Computed values

gas-phase reaction WCl5 + SiH4 → WHCl4 + SiH3Cl by ωB97M-V//PBE0-D3(BJ) (remark: not checked against measurements; spin-orbit coupling is treated only roughly) -> enthalpy of activation, ΔH‡, at T = 298 K for a single step, with separated reactants as the zero of enthalpy 57.7 kJ mol⁻¹, activation Gibbs energy ΔG‡ at 298 K and 1 bar for a single step, with separated reactants as the zero of energy 99 kJ mol⁻¹, activation Gibbs energy ΔG‡ at 500 K and 1 bar for a single step, with separated reactants as the zero of energy 129 kJ mol⁻¹, activation Gibbs energy ΔG‡ at 700 K and 1 bar for a single step, with separated reactants as the zero of energy 157 kJ mol⁻¹
gas-phase reaction GaF3 + H2S → GaF2(SH) + HF by CCSD(T)//PBE0-D3(BJ) (remark: not checked against measurements; the saddle lies below the separated products; the reactants first form a complex; the barrier from the reactants' complex may be much higher) -> enthalpy of activation, ΔH‡, at T = 298 K for a single step, with separated reactants as the zero of enthalpy -25.7 kJ mol⁻¹
the gas-phase reaction Al(iBu)3 + H2O → Al(iBu)2(OH) + isobutane by PBE0-D3(BJ) (remark: not checked against measurements; the reactants first form a complex; the barrier from the reactants' complex may be much higher) -> enthalpy of activation, ΔH‡, at T = 298 K for a single step, with separated reactants as the zero of enthalpy -18.7 kJ mol⁻¹, entropy of activation at 298 K and 1 bar (elementary step, from separated reactants) -144 J/(mol K)
gas-phase reaction Hf(CH3O)3Cp + Si(OH)(CH3)(OSiH3)2 → Hf(OSi(CH3)(OSiH3)2)(CH3O)3 + CpH, second reactant: a molecular model of a silanol beside a methyl; surface modeled: a low-k organosilicate by r2SCAN-D4//ωB97X-D3(BJ) (remark: not checked against measurements; another of the model's groups binds in the highest saddle, which may lie too low) -> activation enthalpy at 298 K relative to the separated reactants on the singlet surface 4.3 kJ mol⁻¹
gas-phase reaction Si(NMe2)3(NEtMe) → Si(NHMe)(NMe2)3 + C2H4 by ωB97M(2)//PBE0-D3(BJ) (remark: not checked against measurements) -> enthalpy of activation, ΔH‡, at T = 298 K for one step 283.3 kJ mol⁻¹
gas-phase reaction SiMe3(vinyl) → SiHMe3 + C2H2 by ωB97M-V//PBE0-D3(BJ) (remark: not checked against measurements) -> enthalpy of activation, ΔH‡, at T = 298 K for one step 367.6 kJ mol⁻¹, Gibbs free energy of activation at 298 K and 1 bar (one step) 366 kJ mol⁻¹, Gibbs free energy of activation at 500 K and 1 bar (one step) 364 kJ mol⁻¹, Gibbs free energy of activation at 700 K and 1 bar (one step) 363 kJ mol⁻¹
the gas-phase ligand exchange Ga(CH3)3 + SiH2Cl2 → Ga(CH3)2Cl + SiH2ClCH3 by PW6B95-D3(BJ)//ωB97X-D3(BJ) (remark: not checked against measurements) -> activation enthalpy at 298 K relative to the separated reactants on the singlet surface 83.7 kJ mol⁻¹
the gas-phase reaction AlMe2Cl + H2O → AlMeCl(OH) + CH4 by ωB97M(2)//PBE0-D3(BJ) (remark: not checked against measurements; the reactants first form a complex; the barrier from the reactants' complex may be much higher) -> enthalpy of activation, ΔH‡, at T = 298 K for a single step, with separated reactants as the zero of enthalpy -8.0 kJ mol⁻¹